Task: estimate the rev-vdW-DF2 with spin-orbit coupling result for the SWSe/SeWS bilayer of Janus WSSe in the AbA BcB configuration (compressive normal stress of 1 GPa across the layers, letters run bottom to top, capital letters denote anions) (remark: not checked against measurements).
Answer: splitting of the top two valence bands at K 69 meV and mean electrostatic potential at the upper layer's atoms minus the lower's -48.0 mV